Computed values

Crystal & Symmetry & System & Method & Remark & Result & expt. \\
\hline
fluorite-type CoSi2 & Fm-3m & Ga substituting for Co, 1 in 8 & PBEsol+DMFT & - & largest lasting moment of a d shell in the paramagnet 0.049 μB; largest instantaneous moment of a d shell 1.279 μB & - \\
Ir7NiSnGe3 & Cm & - & DFT (PBEsol) & - & formation energy -0.07 eV per atom & - \\
Hf2Pt3Pd & P4mm & (110) face, film thickness 4.8 Å & DFT (PBEsol) & - & surface energy 1.66 J/m² & - \\
PbS & P21/m & (010) face, film thickness 4.0 Å & DFT (PBEsol) & - & surface energy 0.24 J/m² & - \\
In3Ga3As2Sb4 & Cm & neutral antisite indium on the antimony sublattice (InSb) (next to 4 In), 36-atom host supercell, chemical potentials taken from the elemental phases & r2SCAN+D4 & doubtful: it includes the strain energy of another functional's geometry & formation energy 1.40 eV & - \\
W2Mo2STe7 & P3m1 & tin-for-tungsten substitution (SnW) (next to 6 Te), 1 out of 6 & r2SCAN+rVV10 & - & substitution energy 3.02 eV & - \\
orthorhombic CaGeO3 perovskite & - & (001) face, film thickness 7.9 Å & DFT-LDA & - & electron affinity 4.80 eV & - \\
TiNbO4 & Pmma & (100) surface, 3.9 Å film & r2SCAN+D3(BJ) & - & density of states within about 0.2 eV of the Fermi level 0.211 states/eV per atom; spin polarisation near the Fermi level 99.19 %; largest spin moment on one atom 0.358 μB & - \\
ZrCo2Al & Fm-3m & (110) face, film thickness 10.6 Å & rVV10 & - & work function 4.28 eV & - \\
MgSiPAs & Cc & (010) face, film thickness 4.1 Å & HSE06 hybrid DFT & - & ionization energy 5.95 eV & - \\
Cd9AlZn14O24 & P31m & - & SOGGA & - & calculated gap between filled and empty levels 0.000 eV & - \\
Al10Ge2O19 & Cmc21 & fluorine-for-oxygen substitution (FO) (site 15 of 15), 1 out of 38 & r2SCAN meta-GGA & - & net spin moment of the cell 1 μB; largest spin moment on one atom 0.183 μB & - \\
NbSe2IBr & P-1 & - & HSE06+D3(BJ) & doubtful: it includes the strain energy of another functional's geometry & formation energy -0.90 eV per atom & - \\
Fe6PdPt & P4/mmm & - & DFT (PBEsol) & - & density 10.68 g/cm³; mean distance to the nearest neighbour 2.585 Å; mean distance from Pt to its 12 nearest neighbours 2.599 Å; mean distance from Pd to its 12 nearest neighbours 2.594 Å & - \\
NiPt & I41/amd & - & r2SCAN meta-GGA & - & volume 13.1 Å³ per atom & - \\
NaNb3O8 & Pmmn & Zr substituting for Nb (4-fold site), 1 in 12 & HSE06 hybrid DFT & - & substitution energy 0.99 eV & - \\
TiCu4 & I4/m & molybdenum-for-titanium substitution (MoTi), 1 out of 6 & DFT (PBEsol) & doubtful: it relaxed to a cell whose proportions differ from the given one's by over 8% & substitution energy 2.10 eV & - \\
MgLaNi2Si2 & C2/m & - & r2SCAN meta-GGA & - & lattice constant a 7.092 Å; lattice constant b 4.096 Å; lattice constant c 7.006 Å & - \\
RuBiSb & P21/c & (010) face, film thickness 10.2 Å & r2SCAN meta-GGA & - & work function 4.56 eV & - \\
MgIn2 & C2/c & - & SevenNet-l3i5 (machine-learned potential) & doubtful & formation energy -0.05 eV per atom & - \\
h-BN & - & - & r2SCAN meta-GGA & - & calculated widest gap near the Fermi level 4.764 eV; calculated gap between filled and empty levels 4.764 eV & band gap = 6.4 eV (hexagonal, approximate) \\
InGa3Al2As6 & Pm & neutral arsenic vacancy (VAs) (site 2 of 6), 48-atom host supercell, chemical potentials taken from the elemental phases & DFT (PBEsol) & doubtful & formation energy 3.68 eV & - \\
ScAuIn5 & P4/mmm & mercury-for-indium substitution (HgIn) (11-fold site), 1 out of 20 & HSE12s & - & density of states within about 0.4 eV of the Fermi level 0.369 states/eV per atom & - \\
CaB2C2 & I4/mcm & (100) face, film thickness 5.3 Å & HSE06 hybrid DFT & - & calculated band gap 2.64 eV & - \\